DFT results

PBEsol run on InGa₄P₃Sb₂ (R3m) finished: calculated band gap E_g = 0.00 eV
DD-RSH-CAM run on KLaTi₂O₆ (C2/m) finished: calculated band gap E_g = 7.05 eV
PBEsol run on GaAl₃BAs₅ (R3m) finished: calculated band gap E_g = 0.24 eV
LDA run on Mg₃ZnO₄ (R3̄m), -0.5% strain applied along the [0001] axis finished: calculated band gap E_g = 3.47 eV
HSE06 run on BaMgO2 (P3121) finished: calculated band gap E_g = 4.71 eV
HSE06 run on rhombohedral LaGaO₃ finished: calculated band gap E_g = 5.45 eV; vs lab value: LaGaO3 (orthorhombic perovskite, Pnma): band gap 4.4 eV
B3PW91 run on CaCdAsH (P6₃mc) finished: calculated band gap E_g = 2.29 eV
PBEsol run on Cu₂Al₂SeTe₃ (C2) finished: calculated band gap E_g = 0.93 eV